First-principles data

1. amorphous phase of In-Ga-Zn-O with 2:2:1 cation stoichiometry, O atom (neighbours Ga at 1.80 Å (which has 5 O), Zn at 1.94 Å (4 O), Zn at 1.95 Å (4 O); H at 2.22 Å; 2.22 Å from the defect) at interstitial H (charge 0; as H on metal; nearest metals Zn at 2.0 Å, Zn at 2.1 Å, Ga at 2.8 Å, Zn at 2.9 Å and Ga at 3.0 Å): LAK on r2SCAN geometries (remark: a learned potential made the glass; this form is never the stable one in HSE06) s-channel spin population in the atom's projector augmented-wave sphere 0.005 electrons, n_p↑ − n_p↓ within the atomic PAW sphere 0.110 electrons
2. MoSi2 [I4/mmm], randomly placed Si atoms on Mo sites, 3.2 per 100 lattice sites, or 10% of the Mo sites: PBEsol closest Mo···Mo contact 3.10 Å, closest Mo···Si contact 2.49 Å, closest Si···Si contact 2.36 Å
3. reaction TiCpCl2* → TiCl2* + (Cp)* on Al-terminated γ-TiAl(110): harmonic transition-state theory on RPBE//rev-vdW-DF2 (remark: may include the slab's own magnetism) log10(k_f/s⁻¹) at 200 °C -0.7, log10(k_f/s⁻¹) at 300 °C 1.8, log10(k_f/s⁻¹) at 400 °C 3.6, log10 k_b (s⁻¹ per site, unit coverages) at 300 °C 6.2
4. electron-impact fragmentation of Al(CF₃)Cl₂ gas into a rearranged Al(CF₃)Cl⁺ cation and the atomic anion Cl⁻: ωB97M-V//ωB97X-D3(BJ) (remark: not checked against measurements) 0 K thermochemical threshold energy 7.81 eV
5. gas-phase reaction [Be(OiPr)2]2 → 2 Be(OiPr)2: a collision-limit estimate on ωB97M(2)//PBE0-D3(BJ) (remark: not checked against measurements) log10(k∞,max/s⁻¹) at 200 °C -4.8, log10(k∞,max/s⁻¹) at 300 °C -0.1, log10(k∞,max/s⁻¹) at 400 °C 3.1
6. a-Al₂O₃ terminated by OH at an areal density of 7.2 nm⁻², band of the O-H stretch of hydrogen-bonded OH bonded to three Al (one mode per cell), 1.1 nm² supercell: PBEsol (remark: one small patch, and a learned potential made the glass) mean bond distance of the stretching bonds 1.112 Å
7. hydroxylated (101) surface of α-cristobalite SiO₂, 4.9 OH nm⁻², all single silanols, reaction O-H* + Hf(MeCp)2Me(OMe) → O-Hf(MeCp)2(OMe)* + CH4 (first ligand exchange), surface cell area 1.63 nm²: r2SCAN+rVV10 Hf-O internuclear distance across the new bond in the optimized product structure 1.97 Å
8. a vacancy of B beside an adatom of H in free-standing monolayer h-BN: r2SCAN+rVV10 equilibrium charge state at midgap -1 e
9. bond scission in CNC(CH₂)NC* to give CH₂CNC* and CN* on Ru(0001) with a pre-existing CH adlayer of density 7.9 nm⁻², 1.02 nm² surface supercell: optB88-vdW//rev-vdW-DF2 (remark: the same calculation in rev-vdW-DF2 missed its lab check on clean surfaces' barriers; the layer has a lower arrangement that the search missed; counts from the reactant's rearranged layer) ΔΔE_TS (covered − clean, each vs. gas phase) 0.69 eV
10. the reaction cyclo[CH(SiH3)CHCHCHCH]* → (Cp)* + SiH3* on Si-terminated TaSi2(10-12): rev-vdW-DF2 (remark: this method missed its lab check; an adsorbed state has a lower form, perhaps behind a barrier) energy barrier for the surface reaction from the adsorbed initial state 0.26 eV
11. the aqueous cleavage of the Sn-N bond of Sn(OH)3-NHSn(OH)3 (a cluster model of the oxidised surface of a nitride of Sn) by acid hydrolysis with H3O⁺, 3 further explicit waters, etchant at 1 mol/L, hydrolysis: r2SCAN-D4/SMD//B3LYP-D4 (remark: this method missed its lab check; rough, as its top isn't a saddle; the metal has fewer neighbors than in many solids, so may react far more easily than its film; the metal may hold too few waters; ωB97M-V's barriers on metals are below measured ones; forms with a further bridge, which can be much lower, were left out) free energy of activation ΔG_act (25 °C, max. rise from reactants or any prior minimum) 55.0 kJ/mol, base-10 logarithm of the per-bond Eyring rate in s⁻¹ at 25 °C and an etchant concentration of 1 mol L⁻¹ 3.1
12. TiSi2 [Fddd], Ge on Si's site, with a the shortest axis and c the longest: PBEsol (remark: not checked against measurements) E_f − E_f,min for Ge sites, Ti-rich limit bounded by zero native defect formation energy 0.00 eV, E_f − E_f,min for Ge sites, Si-rich limit bounded by zero native defect formation energy 0.03 eV, ΔE_f relative to the most stable Ge site (midpoint chemical potentials) 0.00 eV